DFT (PBEsol) run on Fe (Im-3m), cleavage through a sheet of Sn on Fe sites in the (110) plane, 4.55 Sn per nm² or 1 per 4 primitive cells of the plane, neutral cell, cut between atomic planes 1.97 Å apart finished: traction (at a rigid opening of 2.2 Å) = 5.60 GPa
DFT (r2SCAN) run on Rh (Fm3̄m), cleavage along a (111) plane doped with Mg at Rh sites, Mg areal density 4.0 nm⁻², i.e. 1 per 4 in-plane primitive cells, uncharged cell, interlayer spacing 2.19 Å at the cut finished: traction (at a rigid opening of 0.25 Å) = 26.9 GPa, traction (at a rigid opening of 0.45 Å) = 32.2 GPa, traction (at a rigid opening of 0.49 Å) = 32.3 GPa, traction (at a rigid opening of 0.65 Å) = 30.9 GPa, traction (at a rigid opening of 0.9 Å) = 25.7 GPa, traction (at a rigid opening of 1.4 Å) = 14.8 GPa
DFT (r2SCAN) run on Cu (Fm-3m), cleavage through a sheet of As on Cu sites in the (111) plane, 4.52 As per nm² or 1 per 4 primitive cells of the plane, neutral cell, cut between atomic planes 2.06 Å apart finished: traction (at a rigid opening of 0.25 Å) = 14.0 GPa, traction (at a rigid opening of 0.45 Å) = 16.5 GPa, traction (at a rigid opening of 0.65 Å) = 15.6 GPa, traction (at a rigid opening of 0.9 Å) = 12.8 GPa, traction (at a rigid opening of 1.4 Å) = 7.35 GPa, traction (at a rigid opening of 2.2 Å) = 2.58 GPa
DFT (r2SCAN) run on Al (Fm3̄m), cleavage along a (111) plane doped with In at Al sites, In areal density 3.63 nm⁻², i.e. 1 per 4 in-plane primitive cells, uncharged cell, interlayer spacing 2.30 Å at the cut finished: traction (at a rigid opening of 0.25 Å) = 8.66 GPa, traction (at a rigid opening of 0.45 Å) = 10.5 GPa, traction (at a rigid opening of 0.65 Å) = 9.88 GPa, traction (at a rigid opening of 0.9 Å) = 8.09 GPa, traction (at a rigid opening of 1.4 Å) = 4.84 GPa, traction (at a rigid opening of 2.2 Å) = 2.18 GPa
DFT (r2SCAN) run on Si₃N₄ (P6₃/m), cleavage fracture along a (101̄0) sheet of H_i defects, β-Si₃N₄ structure, H areal density 4.53 nm⁻² (1 per primitive 2D cell), charge-neutral cell, cleaved at an interlayer spacing of 1.24 Å, both surfaces Si-terminated finished: traction (at a rigid opening of 0.25 Å) = 45.9 GPa, traction (at a rigid opening of 0.4 Å) = 50.9 GPa, traction (at a rigid opening of 0.45 Å) = 50.6 GPa, traction (at a rigid opening of 0.65 Å) = 44.8 GPa, traction (at a rigid opening of 0.9 Å) = 33.0 GPa, traction (at a rigid opening of 1.4 Å) = 13.7 GPa
DFT (r2SCAN) run on aluminum arsenide (AlAs) (F4̄3m), brittle cleavage parallel to the (110) crystallographic plane, aluminum and arsenic in the top layer of each fracture surface, split between planes spaced 2.01 Å apart finished: traction (at a rigid opening of 1.05 Å) = 15.1 GPa, traction (at a rigid opening of 1.4 Å) = 11.2 GPa, traction (at a rigid opening of 1.9 Å) = 6.01 GPa, traction (at a rigid opening of 2.6 Å) = 2.15 GPa, traction (at a rigid opening of 3.6 Å) = 0.48 GPa
DFT (r2SCAN) run on SiC (P6₃mc), cleavage fracture along a (0001) sheet of H_i defects, 4H structure, 24.4 H/nm² = 2 H per 2D primitive cell, cell charge q = 0, cleaved across a 1.89 Å interlayer gap into one Si- and one C-terminated surface (remark: the guests by themselves already part the crystal) finished: traction (at a rigid opening of 0.25 Å) = 0.26 GPa, traction (at a rigid opening of 0.45 Å) = 0.33 GPa, traction (at a rigid opening of 0.52 Å) = 0.35 GPa, traction (at a rigid opening of 0.65 Å) = 0.33 GPa, traction (at a rigid opening of 0.9 Å) = 0.26 GPa, traction (at a rigid opening of 1.4 Å) = 0.22 GPa
DFT (PBEsol) run on Co (P6₃/mmc), cleavage along a (0001) plane doped with Pd at Co sites, Pd areal density 4.78 nm⁻², i.e. 1 per 4 in-plane primitive cells, uncharged cell, interlayer spacing 1.98 Å at the cut finished: traction (at a rigid opening of 0.25 Å) = 27.3 GPa, traction (at a rigid opening of 0.45 Å) = 33.6 GPa, traction (at a rigid opening of 0.52 Å) = 34.1 GPa, traction (at a rigid opening of 0.65 Å) = 33.1 GPa, traction (at a rigid opening of 0.9 Å) = 28.3 GPa, traction (at a rigid opening of 1.4 Å) = 16.6 GPa
DFT (r2SCAN) run on nickel silicide (NiSi₂) (Fm3̄m), brittle cleavage parallel to the (110) crystallographic plane, fluorite structure, cleaved between atomic layers 1.90 Å apart, both surfaces terminated by Ni and Si finished: traction (at a rigid opening of 1.4 Å) = 7.10 GPa, traction (at a rigid opening of 1.9 Å) = 3.68 GPa, traction (at a rigid opening of 2.6 Å) = 1.71 GPa, traction (at a rigid opening of 3.6 Å) = 0.51 GPa
DFT (r2SCAN) run on Si (Fd3̄m), brittle cleavage parallel to the (111) crystallographic plane, fracture between adjacent planes of atoms initially 2.36 Å apart finished: traction (at a rigid opening of 1.4 Å) = 15.0 GPa, traction (at a rigid opening of 1.9 Å) = 4.78 GPa, traction (at a rigid opening of 2.6 Å) = 1.31 GPa, traction (at a rigid opening of 3.6 Å) = 0.21 GPa
DFT (r2SCAN) run on tungsten silicide (WSi₂) (I4/mmm), brittle cleavage parallel to the (101) crystallographic plane, C11b structure, cleaved between layers 0.98 Å apart, both surfaces Si-terminated finished: traction (at a rigid opening of 0.15 Å) = 22.2 GPa, traction (at a rigid opening of 0.3 Å) = 35.0 GPa, traction (at a rigid opening of 0.45 Å) = 40.6 GPa, traction (at a rigid opening of 0.55 Å) = 41.6 GPa, traction (at a rigid opening of 0.6 Å) = 41.4 GPa, traction (at a rigid opening of 0.8 Å) = 37.1 GPa
DFT (r2SCAN) run on NiAl (Pm-3m), cleavage on the (100) plane, cut between atomic planes 1.43 Å apart, with Ni outermost on one side and Al on the other (remark: r2SCAN probably overstates the clean faces' magnetism) finished: traction (at a rigid opening of 0.15 Å) = 13.6 GPa, traction (at a rigid opening of 0.3 Å) = 21.9 GPa, traction (at a rigid opening of 0.45 Å) = 26.8 GPa, traction (at a rigid opening of 0.6 Å) = 29.1 GPa, traction (at a rigid opening of 0.75 Å) = 29.5 GPa, traction (at a rigid opening of 0.8 Å) = 29.8 GPa
DFT (r2SCAN) run on intermetallic Al₃Sc (Pm3̄m), brittle cleavage parallel to the (100) crystallographic plane, L12 structure, cut between atomic planes 2.04 Å apart, with Al and Sc outermost on one side and Al on the other finished: traction (at a rigid opening of 1.05 Å) = 17.6 GPa, traction (at a rigid opening of 1.4 Å) = 11.1 GPa, traction (at a rigid opening of 1.9 Å) = 4.08 GPa, traction (at a rigid opening of 2.6 Å) = 1.32 GPa, traction (at a rigid opening of 3.6 Å) = 0.53 GPa
DFT (r2SCAN) run on C (Fd3̄m), cleavage fracture along a (111) sheet of H_i defects, Γ_H = 18.24 nm⁻² (1 per primitive 2D cell), cell charge q = 0, cleaved between atomic planes spaced by 1.54 Å (remark: the electronic state may change as the cut opens; the guests by themselves already part the crystal) finished: traction (at a rigid opening of 0.25 Å) = 0.75 GPa, traction (at a rigid opening of 0.45 Å) = 0.90 GPa, traction (at a rigid opening of 0.65 Å) = 0.95 GPa, traction (at a rigid opening of 0.9 Å) = 0.83 GPa, traction (at a rigid opening of 1.4 Å) = 0.63 GPa, traction (at a rigid opening of 2.2 Å) = 0.38 GPa
DFT (r2SCAN) run on tantalum nitride (TaN) (P6̄m2), brittle cleavage parallel to the (112̄0) crystallographic plane, WC-type, cleaved between atomic planes spaced 1.47 Å apart, both surfaces Ta/N-terminated (remark: r2SCAN probably overstates the clean faces' magnetism) finished: traction (at a rigid opening of 0.15 Å) = 36.3 GPa, traction (at a rigid opening of 0.3 Å) = 57.1 GPa, traction (at a rigid opening of 0.45 Å) = 66.3 GPa, traction (at a rigid opening of 0.55 Å) = 67.7 GPa, traction (at a rigid opening of 0.6 Å) = 67.4 GPa, traction (at a rigid opening of 0.8 Å) = 61.4 GPa